DFT results

formula & theory & d(C–C) at the saddle point for the bond being cleaved [Å] & magnitude of the imaginary vibrational wavenumber at the saddle point, slab kept rigid [cm^-1] & transition-state net Bader charge of the adsorbate [e] & E_ZPE(TS) − E_ZPE(IS) [eV] \\
\hline
the reaction CCHCHC(C)CCHO* → CCHCHC(C)C* + HCO* on Ru(0001) & rev-vdW-DF2 & 1.94 & 347 & -1.76 & -0.08 \\